Formula & Symmetry & System & Theory & Remark & Result \\
\hline
Zr2Fe2GeSb & I-42d, No. 122 & - & DFT-PBEsol & - & density of states within about 0.4 eV of the Fermi level 1.273 states/eV per atom; spin polarisation near the Fermi level -50.94 %; largest spin moment on one atom 1.300 μB \\
intermetallic Mn2Co3Zn & P-3m1, No. 164 & - & DFT (r2SCAN) & - & density of states within about 0.4 eV of the Fermi level 0.932 states/eV per atom; spin polarisation near the Fermi level 5.07 %; largest spin moment on one atom 2.827 μB \\
Ag2Sn3Pb & Pn-3m & on the lattice of Cu2Sn3Pb & DFT (LDA) & doubtful & density of states within about 0.4 eV of the Fermi level 0.534 states/eV per atom \\
manganese palladium arsenide (MnPd5As) & P4/mmm, No. 123 & under biaxial strain of -2% in the (001) plane & v2-sregTM & not the ground state & density of states within about 0.4 eV of the Fermi level 0.398 states/eV per atom; largest spin moment on one atom 4.025 μB \\
Hf2Ir2Co2InGa & P-4m2 & P-4m2 order with 33% unlike pairs & DFT (r2SCAN) & - & density of states within about 0.4 eV of the Fermi level 0.578 states/eV per atom \\
C10H10AgN2S8 & P-1 & - & DFT (LDA) & - & density of states within about 0.4 eV of the Fermi level 0.168 states/eV per atom \\
La4GeP2Se & Imma, No. 74 & - & DFT (r2SCAN) & - & density of states within about 0.4 eV of the Fermi level 0.279 states/eV per atom; energy relative to the P2/m order 0.231 meV/atom \\
Hf7AlC2N2 & Pmm2, No. 25 & - & WC & - & density of states within about 0.4 eV of the Fermi level 0.496 states/eV per atom \\
Mn4BC & P4/mbm, No. 127 & - & DFT-PBEsol & - & density of states within about 0.4 eV of the Fermi level 1.073 states/eV per atom \\
Ge5Si10C & P3m1, No. 156 & +2% biaxial (0001) strain at constant perpendicular cell length & hybrid DFT (HSE06) & - & density of states within about 0.4 eV of the Fermi level 0.029 states/eV per atom \\
intermetallic TiNiAl6 & C2, No. 5 & - & DFT (r2SCAN) & - & density of states within about 0.4 eV of the Fermi level 0.386 states/eV per atom \\
vanadium tin platinum sulfide (V2SnPt2S10) & Cm, No. 8 & - & rVV10 & - & density of states within about 0.4 eV of the Fermi level 0.397 states/eV per atom; spin polarisation near the Fermi level 46.93 %; largest spin moment on one atom 1.060 μB \\
cobalt copper selenide (Co4CuSe8) & F-43m, No. 216 & under uniaxial strain of +2.4% in the [001] direction, other dimensions fixed & DFT-PBEsol & - & density of states within about 0.4 eV of the Fermi level 0.573 states/eV per atom; energy relative to the unstrained cell 2.922 meV/atom; uniaxial stress, positive in tension 2.198 GPa \\
IrSbTe & P2_1/c, No. 14 & - & TM & - & density of states within about 0.4 eV of the Fermi level 0.077 states/eV per atom \\
Sn2Re2S3Te5 & P3m1, No. 156 & - & r2SCAN+rVV10 & - & density of states within about 0.4 eV of the Fermi level 0.624 states/eV per atom \\
intermetallic Ti3MoAl2 & Cmmm, No. 65 & under biaxial strain of -1.5% in the (100) plane & DFT-PBEsol & - & density of states within about 0.4 eV of the Fermi level 0.625 states/eV per atom; energy relative to the unstrained cell 7.150 meV/atom; mean in-plane stress, positive in tension -4.652 GPa \\
TaNbS4 & P1 & - & r2SCAN+D3(BJ) & - & density of states within about 0.4 eV of the Fermi level 0.596 states/eV per atom; energy relative to the Pm order 0.197 meV/atom \\
C12H12Br4CuN2 & P-1, No. 2 & at 4 gigapascals & DFT (LDA) & - & density of states within about 0.4 eV of the Fermi level 0.080 states/eV per atom \\
manganese rhodium tungsten oxide (MnRh2WO8) & Cmmm, No. 65 & - & DFT-PBEsol & - & density of states within about 0.4 eV of the Fermi level 0.447 states/eV per atom; spin polarisation near the Fermi level 16.14 %; largest spin moment on one atom 2.274 μB \\
intermetallic Nb2Ni & Fmmm, No. 69 & Fmmm site ordering & DFT (LDA) & - & density of states within about 0.4 eV of the Fermi level 0.878 states/eV per atom \\
magnesium rhodium aluminum silicide (Mg4Rh8Al3Si) & Pm-3m, No. 221 & - & hybrid DFT (HSE06) & doubtful & density of states within about 0.4 eV of the Fermi level 0.211 states/eV per atom \\
intermetallic TiAg6Al5 & Cmmm, No. 65 & - & DFT-PBEsol & - & density of states within about 0.4 eV of the Fermi level 0.445 states/eV per atom \\
CaTiSeO6 & P-31m, No. 162 & - & MGGAC & - & density of states within about 0.4 eV of the Fermi level 0.410 states/eV per atom; spin polarisation near the Fermi level -52.27 %; largest spin moment on one atom 0.170 μB \\
ZrMo3S6Te2 & P3m1, No. 156 & - & LAK & - & density of states within about 0.4 eV of the Fermi level 0.215 states/eV per atom \\
Al7N5As2 & R3m, No. 160 & - & DFT (r2SCAN) & - & density of states within about 0.4 eV of the Fermi level 0.170 states/eV per atom \\
SbAs & C2/c & - & HSE06+D3(BJ) & doubtful: the cells may differ in a second way, such as a distortion that only some of them made, so their differences needn't come from the stated change & density of states within about 0.4 eV of the Fermi level 0.111 states/eV per atom \\
indium gallium telluride (In5GaTe8) & I-4, No. 82 & at 0.5 gigapascals & DFT (LDA) & - & density of states within about 0.4 eV of the Fermi level 0.302 states/eV per atom \\
BaLuP2O8 & P-3m1 & -2% biaxial strain in the (0001) plane & DFT (r2SCAN) & - & density of states within about 0.4 eV of the Fermi level 0.755 states/eV per atom; energy relative to the unstrained cell 6.044 meV/atom; mean in-plane stress, positive in tension -3.180 GPa \\
barium scandium tin oxide (Ba2ScSnO6) & P4/mmm, No. 123 & P4/mmm ordering, 33% unlike pairs & DFT-PBEsol & - & density of states within about 0.4 eV of the Fermi level 0.706 states/eV per atom; energy relative to the Fm-3m order 20.25 meV/atom \\
Sc6Zn6SnPb2 & C2/m & - & DFT (LDA) & - & density of states within about 0.4 eV of the Fermi level 0.752 states/eV per atom \\
C14 Mo2Co3Si & - & constrained to the Mn2Co3Si lattice & DFT-PBEsol & doubtful: two programs disagree under PBEsol & density of states within about 0.4 eV of the Fermi level 1.096 states/eV per atom \\
gold silver indium antimonide (Au3AgIn3Sb2) & F222, No. 22 & - & DFT (r2SCAN) & - & density of states within about 0.4 eV of the Fermi level 0.304 states/eV per atom \\